Computed values

compound  symmetry  functional  result  experiment
hexagonal YHS  P-6m2, #187  HSE06  computed minimum direct band gap 3.06 eV; computed band gap including spin-orbit coupling 2.50 eV  -
rhombohedral aluminium arsenite  R-3, #148  HSE06  computed minimum direct band gap 5.70 eV; computed band gap including spin-orbit coupling 5.11 eV  -
triclinic Os2MnO8  P-1, #2  HSE06  computed minimum direct band gap 1.11 eV  -
triclinic (C10H10N2)(C4O4)  P-1, #2  HSE06  computed minimum direct band gap 3.27 eV; computed band gap including spin-orbit coupling 3.27 eV  -
orthorhombic TaAgS3  Pnma, #62  HSE06  computed minimum direct band gap 1.37 eV; computed band gap including spin-orbit coupling 1.34 eV; computed minimum vertical band gap in the presence of SOC 1.36 eV  -
orthorhombic MnCl2·H2O  Pnma, #62  HSE06  computed minimum direct band gap 4.91 eV  -
Na2ZrSnS4  P2/m  HSE06  computed minimum direct band gap 0.47 eV; computed band gap including spin-orbit coupling 0.24 eV; computed minimum vertical band gap in the presence of SOC 0.47 eV  -
orthorhombic dithallium trisulfide  Cmc21, #36  HSE06  computed minimum direct band gap 1.31 eV; computed band gap including spin-orbit coupling 1.17 eV; computed minimum vertical band gap in the presence of SOC 1.21 eV  -
monoclinic PdPO4·H2O  C2/c, #15  HSE06  computed minimum direct band gap 2.77 eV  -
monoclinic C3H13CaO11P  P21, #4  HSE06  computed minimum direct band gap 6.90 eV; computed band gap including spin-orbit coupling 6.69 eV  -
monoclinic PdCd2Rb2Cl8  C2/m, #12  r2SCAN+rVV10  computed minimum direct band gap 2.08 eV  -
trigonal PuMgRbCl6  P-31c, #163  HSE06  computed minimum direct band gap 3.67 eV  -
rhombohedral ZnTiWP3O12  R3c, #161  HSE06  computed minimum direct band gap 0.52 eV  -
B3 beryllium telluride  -  GW (G₀W₀@r2SCAN)  computed minimum direct band gap 5.07 eV; Z factor at the valence band edge 0.80; QP renormalization factor Z_CBM 0.81; computed band gap including spin-orbit coupling 2.97 eV; computed minimum vertical band gap in the presence of SOC 4.75 eV  smallest direct gap = 4.2 eV, band gap = 2.8 eV (indirect)
monoclinic AlRb3S3  C2/m, #12  HSE06  computed minimum direct band gap 3.87 eV; computed band gap including spin-orbit coupling 3.83 eV  -
triclinic C6H9ClCuN2O4  P-1, #2  HSE06  computed minimum direct band gap 3.74 eV  -